| Formula | Space group | Functional | Formation energy [eV per atom] |
|---|---|---|---|
| Fe-Ru-Ga compound Fe2RuGa | Fm-3m, cubic | SevenNet-l3i5 (machine-learned potential) | -0.02 |